First-principles data

According to PBEsol on HSE06 geometries, the point defect Au_Si in α-quartz silicon dioxide (P3_221) (charge 0, spin 1/2, about C1 symmetry, nucleus: O with 1 Si at 1.65 Å and 1 Au at 1.89 Å, 3.69 Å from the atom with the most spin) (remark: the sign means little, as η is near 1) has a ¹⁷O quadrupole coupling constant of -6.72 MHz.